According to PBEsol, Si: silicon with 1 C and 1 Si added, in charge state +2, structure a906b6 has a ΔE vs. initial structure of -0.37 eV.